First-principles data

When Cu$_2$MgGeTe$_4$ (space group I$\bar{4}$2m) is calculated with r²SCAN+rVV10, the magnetic moment is 0.00 μB/atom.
We ran HSE06 on KTbZnTe$_3$ (space group Cmcm) and found that its ω$_{max}$(Γ) in HSE06 without LO-TO splitting is 187 cm⁻¹, its absolute Raman efficiency of the dominant line above 50 cm⁻¹ at the HSE06 level is 647.0 10⁻⁹ per cm and steradian, its HSE06-calculated total Raman efficiency S$_{tot}$ for shifts above 50 cm⁻¹ without LO lines is 1548.7 10⁻⁹ per cm and steradian, its fraction of the total integrated Raman intensity in the strongest peak (HSE06) is 42 % and its position of the strongest Raman peak (HSE06) is 123 cm⁻¹.
We ran HSE06 on Ca$_3$Sn$_2$O$_7$ (space group Cmc2$_1$) and found that its calculated smallest direct gap is 4.56 eV and its calculated energy gap including spin-orbit interaction is 4.53 eV.
We ran r²SCAN+rVV10 on AgCd2InSe4 (space group I-42m) and found that its cell volume per atom is 28.0 Å³/atom.
We ran r²SCAN+rVV10 on BaAu$_2$GeS$_4$ (space group I222) and found that its magnetic moment is 0.00 μB/atom.
We ran r²SCANh on LiBeAs (space group F-43m) and found that its magnetic moment is 0.00 μB/atom.
When the (111) surface of CuNpTe2 (space group P21/c) is calculated with r2SCAN, the surface formation energy is 0.41 J/m².
We ran r2SCAN on a LiPrSb(111) slab (space group P4/nmm) and found that its surface formation energy is 0.74 J/m².